Simulation summary

At the r²SCAN level, V6NiRh (Pm-3) (remark: metallic, and in good metals electrons carry most of the heat) shows an electronic thermal conductivity κe at 300 K estimated using the Wiedemann-Franz law of 9.9 W/mK, a bulk/shear modulus ratio of 2.12, a speed of sound (longitudinal) of 6.97 km/s, a transverse speed of sound of 3.75 km/s, a Debye sound velocity vD of 4.18 km/s, a ΘD of 531 K and a minimum lattice thermal conductivity of 1.5 W/mK.
According to r²SCAN, orthorhombic Pb2NiUS5 (Cmc2_1, No. 36) has a P(EF) of -100 %.